[r2SCAN+rVV10] hydroxylated α-cristobalite SiO2(101) (single silanols, 4.9 OH/nm²), S atom (in HMnS; bonded to H and Mn; accepting an H bond from O) of the adsorbed product of the step O-Mn(EtCp)* + H2S → O-Mn(SH)* + EtCpH (earlier: Mn(EtCp)2 binds at O-H and loses EtCp as EtCpH), adsorption density 0.61 nm⁻² (remark: the product may have lower forms): d_S-H = 1.35 angstrom, d_S-Mn = 2.32 angstrom, H-bond distance as acceptor, measured to the H on the donor O = 2.33 angstrom, height along the surface normal, measured from the adsorbate-free slab's topmost heavy atom = 2.4 angstrom
[ωB97M-V//r2SCAN+rVV10] clean AlN(000-1)-(2×2) surface with Al adatoms, reaction GeH4(g) → GeH3* + H* (dissociative adsorption; GeH3 goes to the Al adatom and H to the N rest atom) at an adatom and the nearest rest atom (bare Al and bare N), A = 1.00 nm² per surface cell (remark: not checked against measurements; other bonds change too; the product isn't quite the equation's): energy of the product relative to the separated reactants = -2.13 eV
[r2SCAN+rVV10 with HSE06 band edges] galena (PbS) (space group Fm-3m), iron interstitial defect (remark: a lower state may be missing; a further charge may be stable; this method missed its lab check): lowest stable charge state q = 0.00 e
[r2SCAN+rVV10] adsorbed Co monomer on compressively strained Au(111) (1.5%, biaxial) (remark: this method missed its lab check on metal adatoms): E_ads (vs. isolated atom, negative = bound) = -3.013 eV
[r2SCAN+rVV10] amorphous-state AlF3, reaction Al(CO)* + 3 F* → Al vacancy + AlF3(CO)(g) at a top Al atom (originally bonded to 5 F), surface area of 1.39 nm² per cell (remark: not checked against measurements; a state may be metastable; one site of one small amorphous model): etch product desorption energy = 3.77 eV
[DD-r2SCAN] zinc-blende CdTe (space group F-43m), chlorine substituting for tellurium, lowest-energy configuration for each charge state (remark: not checked against measurements): relaxation volume (charge state +1, electron reservoir at the VBM) = -1.6 Å^3, V_rel (q = +1, EF = CBM) = 11.8 Å^3, gradient of formation energy against tensile biaxial strain, (001) plane, charge +1, p-type limit (EF at VBM) = 3 meV/%, strain derivative of the defect formation energy under uniaxial tension along [110], charge state +1, Fermi level at the VBM = 1 meV/%
[r2SCAN+rVV10] a free-standing (01-11) film of 6 cation layers cut from hexagonal (P-3m1) La2O3, indexed on a 3.9 × 3.9 × 6.1 Å cell, 2×1 cell, with 3 × (O replaced by 2 F) on each face per 55 Å² cell (remark: not checked against measurements): surface stress component parallel to the 7.86 Å lattice vector (positive = tensile) = -0.44 N/m, surface stress component perpendicular to the 7.86 Å axis (positive in tension) = 0.82 N/m, magnitude of the surface stress fxy (x along the 7.86 Å cell edge) = 0.04 N/m
[r²SCAN] amorphous 1:2:1 indium-gallium-zinc oxide, Ga atom (bonded to 4 O; 2.97 Å from the defect) at an O vacancy holding two H (charge +2; as one H on metal and a hydroxyl; the missing O was bonded to 1 In, 1 Ga and 1 Zn; nearest metals Zn at 1.9 Å, Ga at 2.1 Å, In at 2.9 Å, Ga at 3.3 Å and Ga at 3.3 Å) (remark: not checked against measurements; a learned potential made the glass; without the cell's charged background, about 0.2 eV higher per unit of positive charge; with the core hole its sign may differ): initial-state Ga 1s core-level shift (CLS) from the mean Ga binding energy in the defect-free film = 0.14 eV, defect-induced initial-state shift in the Ga 1s binding energy of the same atom = 0.13 eV
[transition-state theory on PBEsol] single Al adatom on the Ru(10-10) surface (remark: the same calculation in r2SCAN+rVV10 missed its lab check on barriers): surface-diffusion hop rate per path, second-lowest-barrier direction, 25 °C = 1.6e-06 s⁻¹, surface-diffusion hop rate per path, second-lowest-barrier direction, 100 °C = 0.0079 s⁻¹, surface-diffusion hop rate per path, second-lowest-barrier direction, 250 °C = 130 s⁻¹, surface-diffusion hop rate per path, second-lowest-barrier direction, 400 °C = 29000 s⁻¹
[HSE06 on r2SCAN geometries] amorphous In-Ga-Zn oxide (In:Ga:Zn = 5:1:3), O atom (bonded to 2 Ga and 1 Zn; 3.90 Å from the defect) at interstitial H (charge -1; as H on metal; nearest metals Zn at 1.7 Å, In at 1.9 Å, Zn at 2.5 Å, Ga at 2.9 Å and In at 3.2 Å) (remark: such values missed their lab check; a learned potential made the glass; usually not the lowest form at this charge): NQCC C_Q for ¹⁷O = 3.43 MHz
[r²SCAN] low-density amorphous InGaZnO4 (5.24 g/cm³), O atom (bonded to 2 In and 1 Ga; 3.10 Å from the defect) at an O vacancy with one H 2.4 Å away (charge -1; as H on metal; the missing O was bonded to 1 Ga and 2 Zn; the metals nearest to the vacant site are Zn at 1.5 Å, Ga at 1.6 Å, Zn at 1.6 Å, Zn at 3.5 Å and Ga at 3.6 Å) (remark: not checked against measurements; a learned potential made the glass; metals trap two of the electrons, and in HSE06 such forms are almost never as stable as charge +1; without the cell's charged background, about 0.2 eV higher per unit of positive charge; with the core hole its sign may differ): initial-state O 1s core-level shift (CLS) from the mean O binding energy in the defect-free film = -0.59 eV, defect-induced initial-state shift in the O 1s binding energy of the same atom = -0.15 eV
[rev-vdW-DF2//r2SCAN+rVV10] adsorbate-free rutile-type TiO2(110), ligand transfer O* + Hacnac → O-H* + acnac* (acnac = 4-iminopent-2-en-2-olate), which hands acnac to a top Ti atom (originally bonded to 5 O), surface area of 1.15 nm² per cell (remark: not checked against measurements; sensitive to the slab's thickness): binding energy of the reactant on the surface before reaction (negative if bound) = -1.78 eV, E(product) − E(separated reactants) = -1.42 eV
[rev-vdW-DF2] clean TaC(100) with adsorbed WF6, molecular adsorbate, areal density 0.78 nm⁻² (remark: the same calculation in r2SCAN+rVV10 missed its lab check): binding energy to the surface (negative if bound) = -3.01 eV
[r2SCAN+rVV10+SOC] O on B's site beside O on N's site in free-standing monolayer h-BN (remark: the same atoms are lower as another defect; the conduction band edge is a weakly bound state; such values missed their lab check): transition level ε(0/+1) measured down from the CBM = 5.62 eV, transition level ε(-1/0) measured down from the CBM = 1.10 eV
[LDA on r2SCAN+rVV10 geometries] proton bound to O at the 180° domain wall on (110) in tetragonal PbTiO3, pseudomorphic to SrTiO3, q = +1, defect coordinates (0.5, 0.5, 0) referred to the non-polar parent structure, defect coverage of one per 91 Å² of wall (remark: not checked against measurements; uncorrected for its images' field, which can attract the wall; may not be converged with the cell's length): barrier to the wall stepping through the defect in the more favourable direction = 0.065 eV, activation energy for the domain wall to step through the defect (harder direction) = 0.069 eV, overall energy barrier for the domain wall to pass the defect, easier direction = 0.544 eV, highest overall energy barrier for domain-wall motion past the defect in the harder direction = 0.544 eV
[r2SCAN on r2SCAN+rVV10 geometries] Ga2O3 with an amorphous structure, one Ar atom, lowest-energy interstitial site of one cell, centre 2.62 Å from the nearest pristine host atom, shortest contact with the host Ar···O 2.85 Å (remark: not checked against measurements; a learned potential made the glass): dissolution energy (referenced to the free gas, negative if favorable) = 0.52 eV